La2NiFeO6 (space group #12) by r²SCAN => enthalpy of formation -2.63 eV/atom
ZnSiP2 (space group P-4m2) by r²SCAN => enthalpy of formation -0.36 eV/atom; vs measured: ZnSiP2 (I-42d): formation enthalpy -123.9 kJ/mol
Zr4ON4 (space group #87) by r²SCAN => enthalpy of formation -2.12 eV/atom
rutile-type manganese(II) fluoride by HSE => enthalpy of formation -2.92 eV/atom; vs measured: formation enthalpy -189 kcal/mol, or -2.732 eV/atom (298 K)
PbBiScSe4 (space group P2/m) by r²SCAN+rVV10 => enthalpy of formation -1.00 eV/atom
AcBiNb2O8 (space group #5) by r²SCAN => enthalpy of formation -2.84 eV/atom
HgPtO (space group R3m) by optB86b-vdW => enthalpy of formation 0.17 eV/atom
CaMg2Pt (space group #62) by GGA-PBEsol => enthalpy of formation -0.62 eV/atom
Y2ZrO5 (space group #2) by r²SCAN => enthalpy of formation -3.84 eV/atom
Ti2Os (space group P-3m1) by r²SCAN => enthalpy of formation -0.56 eV/atom
CaPbTi2O6 (space group #26) by r²SCAN+rVV10 => enthalpy of formation -3.04 eV/atom
Li3Sb (space group Fm-3m) by HSE => enthalpy of formation -0.73 eV/atom
Rb2HgF4 (space group #139) by r²SCAN => enthalpy of formation -2.38 eV/atom
WI2F6 (space group #65) by optB86b-vdW => enthalpy of formation -2.14 eV/atom
SrCuSb (space group P63/mmc) by r²SCAN+rVV10 => enthalpy of formation -0.83 eV/atom
TlTaF6 (space group #148) by r²SCAN => enthalpy of formation -3.18 eV/atom